Simulation summary

Rh$_2$Pd$_2$SbAs in P4mm, tetragonal, +2% uniaxial strain along [110], other dimensions held | MACE-MPA-0 (machine-learned potential) | elastic strain energy 3.686 meV per atom | uniaxial stress (+ tensile, − compressive) 3.346 GPa
fcc Ar in Fm-3m, cubic, at 4 GPa | rVV10 (remark: doubtful) | m$_h$* (harmonic average over directions) 1.488 m_e
La$_2$PdCdSb$_2$O$_2$ in P-4m2, tetragonal | MS-PBEl | electronic density of states near the Fermi level (within about 0.2 eV) 0.283 states/eV per atom
TaWAs$_2$ in Imm2, orthorhombic | r2SCAN+SOC | electronic density of states near the Fermi level (within about 0.2 eV) 0.420 states/eV per atom
Cs5CoSO2 in P4/mmm | LDA+U | magnetic moment 0.22 Bohr magnetons per atom
Pb$_3$Zn$_4$S$_7$ in Cm, monoclinic | HSE06 | cell volume per atom 25.3 Å³/atom
Au2CdPbS4 in Pmn21 | PET-OMat-S (machine-learned potential) | enthalpy of formation -0.17 eV/atom
Bi$_3$AsTe$_6$ in R3m, rhombohedral | LDA | computed smallest direct gap 0.253 eV
Cd$_7$BeS$_6$Se$_2$ in P3m1, trigonal | DD-RSH-CAM | computed band-gap energy 2.03 eV
BaCa2NP in P4/mmm | TASK | CBM effective mass 0.30 m_e
Sc$_6$Te$_2$S in C2/m, monoclinic | mBEEF | electronic density of states near the Fermi level (within about 0.2 eV) 0.698 states/eV per atom
ZrIrSi in P-62m, hexagonal | HSE06 | electronic density of states near the Fermi level (within about 0.2 eV) 0.326 states/eV per atom
Zr$_3$Pt$_4$As$_4$ in I-42m, tetragonal, on the lattice of Zr3Pt4Sb4 | PBEsol | elastic stiffness c44 40.62 GPa | VRH Poisson's ratio 0.296 | v$_L$ (polycrystal) 3.590 km s⁻¹ | v$_t$ (polycrystal) 1.931 km s⁻¹ | elastic Debye temperature θ$_D$ 226.5 K
CoPt$_2$Pd$_5$ in I4/mmm, tetragonal, spins alternating (001) planes | PBEsol | magnetic moment 0.00 Bohr magnetons per atom
Ag$_3$CuRu$_2$ in Amm2, orthorhombic, +1.5% biaxial strain in the (001) plane | CHGNet 0.3.0 (machine-learned potential) | elastic strain energy 3.977 meV per atom | half-trace of the in-plane stress tensor (compression negative) 2.490 GPa
KCO2H in Cmcm, -1% biaxial strain in the (100) plane | optPBE-vdW | computed band-gap energy 4.37 eV
Sr2MgBr6 in C2/m | HSE06+BSE | RI at 589 nm (incl. excitons) 2.095
TeP$_2$O$_6$F$_2$ in P-3, trigonal, +2% biaxial strain in the (0001) plane | HSE12s | computed smallest direct gap 5.082 eV
Sr2ZnH6 in I4/mmm | r2SCAN | CBM effective mass 0.44 m_e
Hf$_2$Pt$_2$GaBi in P-4m2, tetragonal | PBEsol | computed smallest direct gap 0.627 eV
In6AlAs2Bi5 in Cm | PBEsol | cell volume per atom 33.7 Å³/atom
tetragonal WO3 in P4/ncc, -0.75% uniaxial strain along [001] | PBEsol (remark: doubtful) | CBM effective mass 0.26 m_e [measured: unstrained WO3 (P21/c): electron mass 0.9 m_e (298 K, approximate value)]
Ni$_3$AuIn$_2$ in P6/mmm, hexagonal | TPSS | computed band-gap energy 0.00 eV
RbCdCl$_2$Br in P4/mmm, tetragonal | PBEsol | CBM effective mass 0.21 m_e
Ag2AsOF5 in Imm2, -2% biaxial strain in the (001) plane | DD-RSH-CAM | power reflection coefficient at 589 nm 2.985 % | RI at 589 nm 1.418 | Im(ñ) at 589 nm 0.000 | RI at 193 nm 1.524 | Im(ñ) at 193 nm 0.004
TbMn$_4$Au in F-43m, cubic | HSE06 (remark: not the ground state) | computed band-gap energy 0.00 eV
C$_4$H$_{12}$F$_4$O$_2$S$_2$Sn$_2$ in P-1, triclinic, at 1.5 GPa | LMBJ | computed smallest direct gap 5.498 eV
CrAg$_3$Te$_4$ in Ima2, orthorhombic | mBEEF (remark: doubtful: it includes the strain energy of another functional's geometry) | total energy with respect to the P-43m-ordered phase 53.40 meV per atom
Sn$_2$PtSe$_6$ in P-3m1, trigonal | BEEF-vdW | computed band-gap energy 0.25 eV
C$_4$H$_{21}$NO$_6$ in P2$_1$/m, monoclinic | DD-r2SCANH | computed smallest direct gap 8.824 eV
BaMnBi$_2$O$_8$ in C2/m, monoclinic | vdW-DF-cx (remark: doubtful: it includes the strain energy of another functional's geometry) | enthalpy of formation -1.33 eV/atom
Ti$_8$SiC$_3$ in R-3m, rhombohedral | PET-OMat-S (machine-learned potential) | frequency of the lowest Γ-point optical mode (negative values denote imaginary frequencies) 142.6 cm⁻¹